Calculated properties

* Au5Cu4Ga2 (C2/m): PET-OMat-S (machine-learned potential) (remark: without LO-TO splitting) maximum zone-center phonon frequency (no LO-TO splitting) 174 cm⁻¹
* In2AuCoSb2 (R-3m): PET-OMat-S (machine-learned potential) (remark: without LO-TO splitting) maximum zone-center phonon frequency (no LO-TO splitting) 203 cm⁻¹
* BaCuCoF6 (C2): PBEsol (remark: without LO-TO splitting) maximum zone-center phonon frequency (no LO-TO splitting) 445 cm⁻¹
* Cs2SnCl3Br (I4mm): MACE-MPA-0 (machine-learned potential) (remark: without LO-TO splitting) maximum zone-center phonon frequency (no LO-TO splitting) 158 cm⁻¹
* ordered In0.25Ga0.75As0.25Sb0.75 (R3m): PBEsol (remark: without LO-TO splitting) maximum zone-center phonon frequency (no LO-TO splitting) 243 cm⁻¹
* Ti2VFe (P4/mmm): SevenNet-l3i5 (machine-learned potential) (remark: without LO-TO splitting) maximum zone-center phonon frequency (no LO-TO splitting) 259 cm⁻¹
* Li2AcBS4 (I-42m): PET-MAD-S 1.6 (machine-learned potential) (remark: without LO-TO splitting) maximum zone-center phonon frequency (no LO-TO splitting) 621 cm⁻¹
* MgPb3S4 (R-3m): PBEsol (remark: without LO-TO splitting) maximum zone-center phonon frequency (no LO-TO splitting) 277 cm⁻¹